Computed values

NiAs-type MnSb in P63/mmc was studied in DFT-r2SCAN, where its absorption of a small sphere in water (400 to 700 nm) equals 22 μm²/μm³ and its absorption of a small sphere in water (700 to 1350 nm) equals 5.9 μm²/μm³.
Within r²SCAN shifted to the HSE06 gap, RbOH·H2O in P21/c is found to have an onset of direct absorption at 1 per μm of 6.42 eV, a calculated onset above band gap of 0.37 eV, an onset of direct absorption at 10 per μm of 7.55 eV, a direct absorption at 589 nm of 0.00 per μm and an efficiency of an ideal solar cell 0.5 μm thick by direct absorption of 0.0 %.
CsLa3CCl6 in C2/m was studied in r²SCAN+rVV10, where its field gradient Vzz (Cs) equals -1.91 ×10²¹ V/m², its field gradient's asymmetry (Cs) equals 0.50, its quadrupole coupling size (Cs) equals 0.158 MHz, its highest NQR line (Cs) equals 0.033 MHz, its field gradient Vzz (C) equals -1.78 ×10²¹ V/m² and its field gradient's asymmetry (C) equals 0.16.
Tl3AgTe2 in P2_1/c was studied in r²SCAN+rVV10, where its shear modulus equals 10.3 GPa, its Young's modulus equals 27.8 GPa, its Poisson ratio equals 0.34, its density equals 8.84 g/cm³, its hydrostatic bulk modulus equals 28.6 GPa and its universal anisotropy index equals 0.94.